Within AK13, Au1 Li1 O2 (Cmcm) is found to have a m_e* of 1.35 mₑ. Within hybrid DFT (HSE06), As1 Ga6 P4 Sb1 (P3m1) is found to have a m_e* of 0.19 mₑ.